Computed values

| compound | space group | method | result |
|---|---|---|---|
| rhombohedral TlPaF6 | R-3m | HSE06 | net magnetic moment μ 0.0 μB/atom |
| tetragonal MgIn2F4 | I4/mmm | r2SCAN+rVV10 | V/N 16 A^3/atom |